Simulation summary

Calculations on ZrPdAg in I4mm with r²SCAN yield a lattice constant a of 3.508 Å, a lattice constant c of 8.767 Å, a density of 9.404 g/cm³ and a mean distance to the nearest neighbour of 2.831 Å.
Calculations on C6H2B2F2Se4 in P-1 with r2SCAN+D3(BJ)-ATM (remark: without LO-TO splitting) yield a highest zone-center phonon of 3164 cm⁻¹.
With r²SCAN, we obtain for ordered Hf0.5Ti0.5TaO4 in P2/m, no. 10 a lattice constant a of 4.791 Å, a lattice constant b of 3.098 Å, a lattice constant c of 9.529 Å, a density of 8.411 g/cm³, a mean distance to the nearest neighbour of 2.006 Å and a β of the conventional cell of 90.78 °.
With LDA, we obtain for B1 Ca1 Pb2 Ru2 in P4/mmm, no. 123 a density of states within about 0.2 eV of the Fermi level of 0.365 states/eV per atom.